At the r2SCAN+rVV10 level, the reaction O-BCl2* + N2H4 → O-BCl(NHNH2)* + HCl (co-reactant's ligand exchange; following O-H* + BCl3 → O-BCl2* + HCl; the grafted B is bonded to one O of the surface) on OH-terminated α-cristobalite SiO2(101) with 4.9 OH nm⁻² as single silanols (1.63 nm² cell) (remark: not checked against measurements) shows an adsorption energy prior to reaction (negative values indicate binding) of -1.77 eV, a reaction energy from separated reactants to separated products of -0.34 eV and an energy of reaction ΔEr at the most favourable site studied (reactants and products both separated) of -0.75 eV.